Simulation summary

homogeneous gas-phase protolytic reaction between MoCl5 and HI producing MoCl4I and HCl by r2SCAN-D4//ωB97X-D3(BJ) (remark: the same calculation in ωB97M-V missed its lab check on transition metals' reaction enthalpies) -> ΔH_rxn at 298 K -8.9 kJ mol⁻¹